Simulation summary

## W [Im-3m, no. 229], randomly located oxygen interstitial defects (O_i), 12.0 defects per 100 lattice sites
PBEsol results
remark: not fully relaxed
density of states at the Fermi level: 0.50 states/(eV atom)

## PtAl [P2<sub>1</sub>3, no. 198], freestanding [111]-oriented nanowire, 0.42 nm in diameter,, 8 atoms/cell, cell formula Al<sub>4</sub>Pt<sub>4</sub>
PBEsol on rescaled r²SCAN geometries results
remark: partly reconstructed from the ideal cut
smeared DOS at E<sub>F</sub> (Fermi level inside the gap): 0.0018 states/(eV atom)